Computed values

V_O–N complex near the o-HfO2(100)/a-SiO2 interface, at a depth of 0.3 Å in orthorhombic HfO2, measured from interface 1 by HSE06 (remark: one site in one model; the defect moves or rebonds away from this site) → integrated spin density in charge state +5 0.00 Bohr magnetons, nearest-neighbor distance of the N atom, to O, charge state +5 1.199 Å, IAO atomic charge of N for the defect in charge state +5 0.32 e
O vacancy with added 2 H near the interface of SiO2 on the polar faces of 4H-SiC, 0.7 Å into the a-SiO2 from interface 2, (000-1) C face of 4H-SiC in contact with SiO2 by HSE06 (remark: one site in one model; the passivant doesn't stay bonded at the defect; its depth differs with its charge) → integrated spin density in charge state +1 1 Bohr magnetons, largest atomic Hirshfeld spin population, on Si, charge state +1 0.62 Bohr magnetons